a-HfO$_2$ with an OH site density of 6.7 sites/nm², TiCl4 adsorbed, 1.19 nm² cell by r2SCAN+rVV10 (remark: includes a surface proton's move; one patch of a glass that a learned potential made; the adsorbed molecule has a nearly broken bond) → change in the cell's dipole moment on adsorption (positive if its positive end points outward) -0.73 e Å, shift in the adsorption energy due to zero-point vibrations 0.07 eV, entropy of adsorption in the harmonic approximation at 250 °C and 1 bar -197 J/(mol K)
a-Si$_3$N$_4$ with 4.3 NH$_2$/nm² and 4.3 NH/nm², dimethylbis(methylcyclopentadienyl)hafnium adsorbed, 2.33 nm² cell by r2SCAN+rVV10 (remark: one patch of a glass that a learned potential made; the slab has a lower form) → change in the cell's dipole moment on adsorption (positive if its positive end points outward) -0.26 e Å, shift in the adsorption energy due to zero-point vibrations 0.02 eV, entropy of adsorption in the harmonic approximation at 250 °C and 1 bar -191 J/(mol K)
TiN(111):NH (one NH in each N site of the next layer to grow), bis(ethylcyclopentadienyl)ruthenium adsorbed, 0.93 nm² cell by r2SCAN+rVV10 → change in the cell's dipole moment on adsorption (positive if its positive end points outward) -0.03 e Å, work function change upon adsorption 0.06 eV, shift in the adsorption energy due to zero-point vibrations 0.01 eV, entropy of adsorption in the harmonic approximation at 250 °C and 1 bar -183 J/(mol K)
a-Al$_2$O$_3$ with an OH site density of 7.2 sites/nm², bis(ethylbenzene)molybdenum adsorbed, 2.22 nm² cell by r2SCAN+rVV10 (remark: one patch of a glass that a learned potential made; the slab has a lower form) → change in the cell's dipole moment on adsorption (positive if its positive end points outward) 0.09 e Å, shift in the adsorption energy due to zero-point vibrations 0.03 eV, entropy of adsorption in the harmonic approximation at 250 °C and 1 bar -197 J/(mol K)
a-Ta$_2$O$_5$ with an OH site density of 4.7 sites/nm², dicarbonyl(cyclopentadienyl)(ethyl)ruthenium adsorbed, 1.27 nm² cell by r2SCAN+rVV10 (remark: one patch of a glass that a learned potential made; the slab has a lower form) → change in the cell's dipole moment on adsorption (positive if its positive end points outward) -0.42 e Å, shift in the adsorption energy due to zero-point vibrations 0.04 eV, entropy of adsorption in the harmonic approximation at 250 °C and 1 bar -199 J/(mol K)
model SiOCH: methylated a-SiO$_2$, 2.8 Si-CH$_3$ nm⁻², 1.4 OH nm⁻², SiH3(NSi2H6) adsorbed, 1.45 nm² cell by r2SCAN+rVV10 (remark: one patch of a glass that a learned potential made; the slab may have a lower form) → change in the cell's dipole moment on adsorption (positive if its positive end points outward) -0.06 e Å, shift in the adsorption energy due to zero-point vibrations 0.03 eV, entropy of adsorption in the harmonic approximation at 250 °C and 1 bar -164 J/(mol K)
pristine Ru(0001), H2O adsorbed on a full inhibitor layer of butylphosphonic acid (bound by BuPO3H2 → PC4H10O3* + ½ H2; 5.7 per nm²), 1.57 nm² cell by r2SCAN+rVV10 (remark: includes a rearrangement of the surface) → change in the cell's dipole moment on adsorption (positive if its positive end points outward) -0.02 e Å, work function change upon adsorption 0.03 eV, shift in the adsorption energy due to zero-point vibrations 0.12 eV, entropy of adsorption in the harmonic approximation at 250 °C and 1 bar -176 J/(mol K)
pristine Cu(111), H2O adsorbed on a full inhibitor layer of hexafluoroacetylacetone (enol) (bound by Hhfac → C5HO2F6* + ½ H2; 2.7 per nm²), 1.48 nm² cell by r2SCAN+rVV10 (remark: includes a rearrangement of the surface) → change in the cell's dipole moment on adsorption (positive if its positive end points outward) -0.05 e Å, work function change upon adsorption 0.05 eV, shift in the adsorption energy due to zero-point vibrations 0.13 eV, entropy of adsorption in the harmonic approximation at 250 °C and 1 bar -164 J/(mol K)